La3MgN [Pm-3m] was studied in DFT (PBEsol), where its bulk modulus equals 61 GPa.

Hf4N [Pmna] was studied in r2SCAN meta-GGA, where its shear modulus equals 81 GPa and its Young's modulus equals 204 GPa.